Calculated properties

the bismuth gallium oxide BiGaO₃ [#167] was studied in SevenNet-0 (machine-learned potential), where its softest optical mode frequency at q = 0 (negative if unstable) equals -151.1 cm⁻¹.
the cesium mercury nickel fluoride Cs₄HgNi₃F₁₂ [#166] was studied in PET-OMat-S (machine-learned potential), where its softest optical mode frequency at q = 0 (negative if unstable) equals 48.16 cm⁻¹.
wurtzite GaN was studied in r2SCAN meta-GGA, where its softest optical mode frequency at q = 0 (negative if unstable) equals 142.6 cm⁻¹, its average high-frequency dielectric constant equals 5.423 and its directionally averaged long-wavelength refractive index equals 2.329. When it is measured, the electronic permittivity is 5.35 (wurtzite, high-frequency) and the refractive index is 2.33.
NaCl-type SrTe (biaxially strained by +1.6% in the (001) plane, cell otherwise fixed) was studied in DFT (PBEsol), where its softest optical mode frequency at q = 0 (negative if unstable) equals 106.2 cm⁻¹.
Within DFT (PBEsol), the cesium silver oxide Cs₃AgO [#194] is found to have a softest optical mode frequency at q = 0 (negative if unstable) of 21.80 cm⁻¹, an average high-frequency dielectric constant of 5.446 and a directionally averaged long-wavelength refractive index of 2.334.
ThPdSn [F-43m] was studied in r2SCAN meta-GGA, where its softest optical mode frequency at q = 0 (negative if unstable) equals 126.5 cm⁻¹.
Within PET-OMAD-S (machine-learned potential), the silver lithium selenide AgLiSe [#123] is found to have a softest optical mode frequency at q = 0 (negative if unstable) of -73.86 cm⁻¹.
Within r2SCAN meta-GGA, InBPAs [R3m] is found to have a softest optical mode frequency at q = 0 (negative if unstable) of 76.61 cm⁻¹.
WAl [P-6m2] was studied in EAM (force field) (remark: doubtful: it relaxed to a cell whose proportions differ from the given one's by over 8%), where its softest optical mode frequency at q = 0 (negative if unstable) equals 86.45 cm⁻¹.
L12 ScAl3 [Pm-3m] (+1.5% biaxial strain in the (001) plane) was studied in DFT-LDA, where its softest optical mode frequency at q = 0 (negative if unstable) equals 230.8 cm⁻¹.
intermetallic Hf₃Ag [#221] was studied in DFT (PBEsol), where its softest optical mode frequency at q = 0 (negative if unstable) equals 86.40 cm⁻¹.
Within r2SCAN+D3(BJ), InSbSe2Te [R3m] is found to have a softest optical mode frequency at q = 0 (negative if unstable) of 42.16 cm⁻¹.
Within MACE-MPA-0 (machine-learned potential), LiAg7 [Fm-3m] is found to have a softest optical mode frequency at q = 0 (negative if unstable) of 56.22 cm⁻¹.
A 2D form of gallium telluride GaTe (uniaxial strain of +2% in the sheet plane, transverse to the shortest primitive vector) was studied in PET-MAD-S 1.6+D3(BJ) (machine-learned potential), where its softest optical mode frequency at q = 0 (negative if unstable) equals 44.63 cm⁻¹.
Within r2SCAN meta-GGA, LaBi₂O₄Cl [#123] is found to have a softest optical mode frequency at q = 0 (negative if unstable) of 51.81 cm⁻¹.
the indium gallium aluminum antimonide In₄GaAlSb₆ [#156] was studied in PET-OMAD-S (machine-learned potential), where its softest optical mode frequency at q = 0 (negative if unstable) equals 23.26 cm⁻¹.